{"formula": "the aqueous cleavage of the Si-N bond of Si(CH3)(NH2)2-NHSiH3 (a cluster model of SiCN) by OH⁻ with N(CH3)4⁺", "case": "3 further explicit waters, etchant at 1 mol/L, its parts already together, an alternative to the lowest path found, associative path", "xc": "LC-ωPBE-D3(BJ)/SMD//B3LYP-D4", "remark": "this method missed its lab check; ωB97M-V's Si-N barriers are far below those from measured etch rates", "Gibbs energy barrier at 25 °C (largest rise from the reactants or any minimum reached first) [kJ/mol]": 85.8}
{"formula": "Cl/Ge(001)-(2×1)", "case": "reaction GeCl2(g) + Cl* → GeCl3* (insertion in a surface bond) at a surface Sn atom next to Ge, 2.56 nm² cell", "xc": "r2SCAN+rVV10", "zero-point correction to the activation barrier (from the adsorbed state) [eV]": 0.00, "zero-point correction to the transition-state energy (relative to the separated reactants) [eV]": 0.02, "zero-point correction to the adsorption energy before reaction [eV]": 0.02, "zero-point correction to the reaction energy (from the separated reactants to the product) [eV]": 0.04}
{"formula": "Ca+Sn co-substituted AlN in the zinc blende structure (cation site fractions: Ca 12.5%, Sn 12.5%)", "case": "stress-free, one quasi-random Al36Ca6Sn6N48 cell", "xc": "r2SCAN+rVV10", "volume per cation site [Å³]": 23.36}
{"formula": "α-quartz SiO2", "sg": "P3221", "case": "Al on Si's site next to Sn on Si's site, charge 0, spin 1/2, about C1 symmetry, nucleus: Sn with 4 O at 1.89 to 1.98 Å, part of the defect, 1.98 Å from the atom with the most spin", "xc": "HSE", "remark": "HSE06, which gave the structure, may spread the hole too far; the isotropic part lacks core polarization", "principal ¹¹⁹Sn hyperfine value (smallest in size) [MHz]": 300, "principal ¹¹⁹Sn hyperfine value (middle in size) [MHz]": 302, "principal ¹¹⁹Sn hyperfine value (largest in size) [MHz]": 328}
{"formula": "a-Al₂O₃ with OH (reconstructed) + 3.6 HF nm⁻²", "case": "recoil ejection of AlF from the surface, kick along the outward normal to the group AlF as a whole with ligands that it shared with its neighbours, which has 5 Al-O and 1 F-Al bonds to the surface and whose Al lies 3.63 Å below the highest atom, 1.11 nm² cell at 0 K", "xc": "r2SCAN molecular dynamics", "remark": "not checked against measurements; a learned potential made the glass", "outward kinetic energy left to the AlF(OH) once it has escaped (estimated after a recoil of 24.94 eV) [eV]": 1.22}
{"formula": "interstitial O near the interface of HfO2 on Ge(001)", "case": "1.1 Å into the Ge from interface 1, the upper (001) face of Ge against HfO2, bonded to 2 Ge at charge +2, bonded to 1 Ge + 1 Hf at charge -2", "xc": "r²SCAN", "remark": "one site in one model; shallow levels aren't counted; includes a wider rearrangement of the stack", "stable charge with the Fermi level at the VBM of Ge [e]": 2, "stable charge with the Fermi level at the CBM of Ge [e]": 0.00}
{"formula": "wurtzite GaN", "sg": "No. 186", "case": "Mn_Ga-As_N associate, charge +1, spin 3/2, about Cs symmetry, nucleus: Ga with 4 N at 1.94 to 1.99 Å, 3.19 Å from the atom with the most spin, mean of 2 alike", "xc": "r2SCAN on HSE06 geometries", "remark": "the isotropic part lacks core polarization; in a test radical the isotropic part was over 25% off the all-electron value", "isotropic ⁶⁹Ga hyperfine coupling a [MHz]": 14.2, "axial ⁶⁹Ga hyperfine coupling b (A∥ = a + 2b) [MHz]": 0.69}
{"formula": "monoclinic HfO₂", "case": "W_Hf-Lu_Hf associate, charge 0, spin 1/2, about C1 symmetry, nucleus: W with 7 O at 1.92 to 2.22 Å, part of the defect and with the most spin", "xc": "r2SCAN on HSE06 geometries", "remark": "transition-metal guests' couplings missed their lab check; the orbital term is left out, and may be large; the isotropic part lacks core polarization; in a test radical the isotropic part was over 25% off the all-electron value", "axial ¹⁸³W hyperfine coupling b (A∥ = a + 2b) [MHz]": 33.1}